Simulation summary

crystal  space group  functional  remark  net magnetic moment [μB/atom]
orthorhombic Zr2Al5Ge  Cmmm, orthorhombic  PBEsol  -  0.00
triclinic MgIn7V7O28(SO4)  P1, triclinic  r2SCANh  -  0.00
trigonal Cs8PtSn7I8O48  P312, trigonal  r2SCANh  -  0.00
triclinic Sr10O4(AsO3)3(AsO4)  P1, triclinic  HSE06  -  0.00
tetragonal FePd7  I4/mmm, tetragonal  r²SCAN  -  0.72
orthorhombic Sr3Ca3RhPd2  Pnma, orthorhombic  r²SCAN  -  0.00
Zr3Al2C2  R-3m  r²SCAN  the magnetic order is undecided  0.10
cubic Ba2Pa2O7  Fd-3m, cubic  r2SCANh  -  0.00
monoclinic Hf2TiO6  C2/m, monoclinic  r²SCAN  -  0.00
monoclinic Ba2Fe2SiO7  P2_1, monoclinic  r2SCAN+U  -  0.00
Cu  -  r²SCAN  -  0.00
La2Pt  Pnnm  r²SCAN  -  0.00
GdCuMg2Mo6O16  P3m1  r2SCAN+U  the magnetic order is undecided  0.27
rhombohedral Al3ReO6  R-3, rhombohedral  r²SCAN  -  0.00
KNaPbPt2Ir4B7N7Te12  P1  r2SCAN+rVV10  -  0.00
trigonal ThS2  P-3m1, trigonal  r2SCAN+D4  -  0.00
orthorhombic MnFe4Hg  Cmcm, orthorhombic  r²SCAN  the magnetic order is undecided  2.42
monoclinic Si16C15N  Cm, monoclinic  r2SCANh  -  0.00
LiMg3Ga3Te8  P-4  r²SCAN  -  0.00
In3GaN4  P63mc  HSE06+D3  -  0.00
trigonal Li2CuPO4  P3_221, trigonal  HSE06  -  0.00
cubic Cs2Pb2O3  I2_13, cubic  r2SCAN+rVV10  -  0.00
monoclinic MgSc2HfTe6  C2/m, monoclinic  r2SCAN+rVV10  -  0.00
orthorhombic ZrTaS4  Pmc2_1, orthorhombic  rev-vdW-DF2  -  0.00